DFT results

Compound	System	Theory	min. N-Ti bond distance [Å]	N-Ti bond length (max) [Å]	Distance from surface N to the bonded Ta atom of the adsorbate [Å]
clean (100)-oriented TiN surface	surface N atom (bonded to 5 Ti, and to Ta of the adsorbate; 0.1 Å above the adsorbate-free surface's top heavy atom) beside intact adsorbed TaCl5, at a coverage of 0.86/nm²	r²SCAN+rVV10	2.05	2.17	2.14